Formula  Symmetry  Case  Theory  Surface energy [J/m2]
Co1 Zn1  P-6m2  (11-20) slab, 3.8-Å-thick slab  DFT-PBEsol  1.86